DFT results

At the HSE06 level, IrC4N2H4Br2 (space group #65) (remark: doubtful: a missing or small moment may come from starting with too little spin, or none) shows a calculated VBM–CBM gap of 0.0 eV.

At the HSE06 level, Sc3AlN4 (space group P2/m) shows a calculated VBM–CBM gap of 1.3 eV.

At the PET-OMat-S (machine-learned potential) level, intermetallic FeCoPd5 (space group #160) shows an elastic constant C44 of 53.76 GPa, a Poisson's ratio (Hill) of 0.328, a longitudinal sound velocity vl (polycrystalline) of 4.713 km/s, a S-wave velocity of the polycrystalline material of 2.386 km/s and an elastic Debye temperature θD of 327.5 K.

According to HSE06+BSE, magnesium metagermanate (MgGeO3) (space group #11) (+3% strain along the [010] axis, no transverse cell relaxation) has a binding energy E_bind of the lowest momentum-direct exciton of 0.716 eV, an E_opt (first bright exciton) of 4.349 eV and an index of refraction at 589 nm (excitons included) of 1.815. When unstrained MgGeO3 (phase not stated) is measured, the refractive index is 1.741 (at 589 nm, least principal value).

According to HSE06, intermetallic Fe2CoPt2Ni (space group #99) (remark: doubtful: the cell isn't fully relaxed) has an E_f of -0.4 eV per atom.

At the GGA-PBEsol level, Hf2In2C (space group R-3m) shows a mean atomic volume of 19 Å^3/atom.

According to GGA-PBEsol, intermetallic Pd3Hg4 (space group #71) has a ρ of 14.99 g/cm3, a mean nearest-neighbor separation of 2.834 angstrom, a lattice parameter along the a axis of 3.038 angstrom, a b-axis length of 3.669 angstrom, a cell length c of 22.30 angstrom and an avg. NN distance at the Hg site (12 neighbors) of 2.963 angstrom.

According to HSE06+D3(BJ), C17H10N5O8Se4 (space group #2) (remark: doubtful) has a harmonic mean of the directional hole effective masses of 2.250 m_e.